formula & space group & functional & barrier height for layer gliding [meV Å⁻²] \\
\hline
3R-Ta$_{2}$CS$_{2}$ & - & r2SCAN+rVV10 & 2.13 \\
LuSeI & Pmmn & vdW-DF3-opt2 & 5.13 \\